First-principles data

compound  symmetry  system  theory  remark  result
methylated amorphous SiO2 (a model of SiOCH), with 2.8 Si-CH3 and 1.4 OH per nm²  -  pentanenitrile adsorbed, 1.45 nm² cell  transition-state theory on optB88-vdW//r2SCAN+rVV10  not checked against measurements; one patch of a glass that a learned potential made; the slab may have a lower form  Arrhenius activation energy of molecular desorption (250 °C) 1.00 eV; log10 of the rate constant of molecular desorption in s⁻¹ (150 °C) 5.6; log10 of the rate constant of molecular desorption in s⁻¹ (250 °C) 7.9; log10 of the rate constant of molecular desorption in s⁻¹ (350 °C) 9.5; log10 of the rate constant of molecular desorption in s⁻¹ (450 °C) 10.6
3C-SiC:Sn (F-43m, [Sn] = 1.5×10²¹ cm⁻³, 3.12% of C sites)  -  regularly spaced neutral dopants, constrained to the pristine r2SCAN cell, no SO coupling  LAK on r2SCAN geometries  not checked against measurements  shift of the conduction band edge on doping (aligned at the host's cores) -0.057 eV; spectral weight kept by the conduction band edge 95 %; share of the conduction band edge on Sn 3.8 %
one Pd atom on free-standing monolayer h-BN with a Stone-Wales defect  -  where it lands from above  r2SCAN+rVV10  the atom heals the defect  Bader charge of Pd 0.09 e; Hirshfeld moment of Pd 0.00 μB; net spin moment 0 μB; shortest Pd-N distance 2.25 Å; shortest Pd-B distance 2.31 Å
beta-Si3N4  P63/m, no. 176  substitutional Y impurity at the Si site (Y_Si), energetically preferred configuration in each charge state  r²SCAN  the supercell may bias an open shell's anisotropy; not checked against measurements  lowest principal value of the elastic dipole (positive if it expands the crystal) (charge +1, Fermi level at the valence band top) 2.1 eV; middle principal value of the elastic dipole (positive if it expands the crystal) (charge +1, Fermi level at the valence band top) 3.3 eV; highest principal value of the elastic dipole (positive if it expands the crystal) (charge +1, Fermi level at the valence band top) 31.8 eV
polar o-Hf0.5Zr0.5O2 with 6.25% of the cations replaced by Ga and 1.56% of the O sites left vacant as compensation  -  film orientation (001), -2% biaxial strain, Hf15Zr15Ga2O63 simulation cell, one quasi-random structure  r2SCAN+rVV10  not checked against measurements  calculated band gap (counting any defect levels) 4.14 eV
zinc-blende GaAs  F-43m  Sb on Ga's site, charge +1, 1 unpaired electron, no free-carrier scattering, 1e20 defects/cm³, 300 K, relaxation-time approximation  HSE06 (partly with r2SCAN force constants) + T-matrix and Boltzmann transport  the same calculation in r2SCAN missed its lab check on dopants that give free carriers; the defect's scattering is probably a little low; leaves out scattering by the defect's spin or reorientation; from a small supercell, whose images affect the defect strongly  phonon frequency (below which 50% of the heat is carried) 2.4 THz; phonon mean free path (below which 50% of the heat is carried) 82 nm
gaseous AuMe3(py)  -  py: pyridine  ωB97M-V//PBE0-D3(BJ)  -  ground-state spin multiplicity 1
aqueous-phase [Au(C3H4N2)(H2O)3]3+  -  square planar, singlet, ligand bound by 1 ring N, protonated at ring N; ligand, in any protonation state: pyrazole  ωB97M-V/SMD//B3LYP-D4 with 12 explicit outer waters  -  total intrinsic atomic orbital charge on the outer waters 0.96 e
La_i in amorphous Al2O3  -  average of the lowest-energy sites of the cells  DD-PBE0 on r2SCAN geometries  not checked against measurements; a learned potential made the glass; a charge between them is left out, as it didn't stay on the guest  transition level above valence band (+3/+1) 5.25 eV
Pca2_1 Hf0.5Zr0.5O2 (001) slab in vacuum (2 cation layers)  -  Ps along c, interleaved Hf and Zr atomic layers, each surface carrying 2 H2O and the positive one donating 1 H⁺ to the negative one, counts per 26 Å² cell  one-shot HSE06 on r2SCAN+rVV10 orbitals and geometries  not checked against measurements; rough, as the bare film leaves this phase  energy change from the bare film (per cell, taking up H2O, negative if favorable) -4.303 eV
4H-SiC  P63mc  O on C's site next to O on C's site, 4H polytype, charge -1, spin 1/2, on the hexagonal site of C and the hexagonal site of C, about C1 symmetry, nucleus: C with 4 Si at 1.86 to 1.94 Å, 4.68 Å from the atom with the most spin  HSE  -  isotropic ¹³C hyperfine coupling a 31.4 MHz; axial ¹³C hyperfine coupling b (A∥ = a + 2b) 2.16 MHz; net spin on the atom (in its Voronoi cell) 0.025 electrons; net s spin on the atom (in its PAW sphere) 0.005 electrons; net p spin on the atom (in its PAW sphere) 0.011 electrons
the reaction Ni(cyclo[C(CHCH3)CHCHCHCH])* → Ni* + cyclo[C(CHCH3)CHCHCHCH]* on Ni/Si-terminated NiSi(111)  -  -  harmonic transition-state theory on RPBE//rev-vdW-DF2  the saddle has no imaginary mode on a rigid slab; the surface itself rearranges; the saddle is mainly another motion than the bond's breaking  log10 of the forward rate constant in s⁻¹ (200 °C) 0.0; log10 of the forward rate constant in s⁻¹ (300 °C) 2.1; log10 of the forward rate constant in s⁻¹ (400 °C) 3.7; log10 of the backward rate constant in s⁻¹ (300 °C, per site at unit coverages) 6.5